First-principles data

When unstrained BP (zincblende, F-43m) is measured, the band gap is 2.1 eV (300 K). When wurtzite BP (uniaxial strain ∥ [0001]: -0.8%) is calculated with WC, the calculated E<sub>g</sub> is 0.9 eV. We ran r2SCAN+D3(BJ) on monoclinic In<sub>3</sub>GaSe<sub>3</sub>S (Cm, #8) and found that its unit-cell parameter a is 16.73 Å, its lattice constant b is 3.911 Å, its length of lattice vector c is 6.788 Å, its density is 5.152 g/cm³, its mean nearest-neighbour (NN) spacing is 2.528 Å and its conventional unit cell angle β is 97.32 °. When monoclinic CsHF (C2/m, #12) is calculated with DD-RSH-CAM, the calculated lowest direct band-gap energy E<sub>dir</sub> is 11.20 eV. We ran r²SCAN on K2ThCu2S4 (C2/m) (+1.5% biaxial strain in the (100) plane) and found that its energy difference ΔE with respect to the unstrained lattice is 2.647 meV/atom and its ⟨σ<sub>∥</sub>⟩ (tension positive) is 1.175 GPa. When tetragonal Zr<sub>2</sub>TaRh (P4/mmm, #123) is calculated with r²SCAN, the V/N is 19 A^3/atom. We ran r2SCAN+D3(BJ) on trigonal Ga<sub>4</sub>TeS<sub>3</sub> (P3m1, #156) (ε<sub>biax</sub> = -1.5% in the (0001) plane) and found that its V/N is 23 A^3/atom. When orthorhombic In<sub>2</sub>Al<sub>2</sub>AsSb<sub>3</sub> (Pmm2, #25) is calculated with PET-OMat-S (machine-learned potential), the Voigt–Reuss–Hill shear modulus is 23.82 GPa, the polycrystalline Young's modulus (Hill) is 60.80 GPa, the ν<sub>H</sub> is 0.276, the H<sub>V</sub> (empirical estimate) is 3.597 GPa, the aggregate compressional wave velocity V<sub>P</sub> is 4.011 km s⁻¹ and the transverse elastic wave velocity in the polycrystal is 2.231 km s⁻¹. When VRh3 (Pm-3m) (-1.2% uniaxial strain along [001]) is calculated with HSE06, the calculated E<sub>g</sub> is 0.0 eV. We ran r2SCAN-L on monoclinic InAl<sub>4</sub>Sb<sub>4</sub>As (Cm, #8) and found that its calculated E<sub>g</sub> is 1.0 eV. When trigonal NbHfC (P3m1, #156) (in the NbWC lattice) is calculated with LDA, the calculated E<sub>g</sub> is 0.0 eV. When triclinic YAsSe<sub>4</sub> (P-1, #2) (0.5 GPa) is calculated with r2SCAN+D3(BJ), the lowest zone-centre optic mode frequency (negative when imaginary) is 53.67 1/cm. We ran HSE06 on trigonal Hg<sub>4</sub>Zn<sub>2</sub>S<sub>3</sub>Se<sub>3</sub> (P3m1, #156) (ε<sub>biax</sub> = -1.5% in the (0001) plane) and found that its calculated E<sub>g</sub> is 0.4 eV.